{"formula": "an O vacancy near the interface of amorphous SiO2 on amorphous InGaZnO4 (model 2)", "case": "1.8 Å into the amorphous SiO2 from interface 2, at a site bonded to 1 In + 1 Si", "xc": "HSE06", "remark": "one site in one model; shallow levels aren't counted", "lowest-formation-energy charge state across the whole amorphous InGaZnO4 band gap [e]": 2}
{"formula": "H interstitial near the amorphous Al2O3/amorphous InGaZnO4 interface", "case": "d = 0.8 Å from interface 1 into a-InGaZnO4, bonding: 1 O (q = +1), 1 Ga + 1 Zn (q = -1)", "xc": "r2SCAN", "remark": "one site in one model; shallow levels aren't counted", "lowest-formation-energy charge state across the whole amorphous InGaZnO4 band gap [e]": 1}